trigonal Ge₂Si (P3m1), -2.25% biaxial strain in the (0001) plane; HSEsol; theoretical direct band gap 1.710 eV
MgCd4S2Se3 (R3m), -1.5% uniaxial strain along [0001]; DFT (PBEsol); total energy per atom referenced to zero strain 1.152 meV/atom; uniaxial stress (tension positive) -0.925 GPa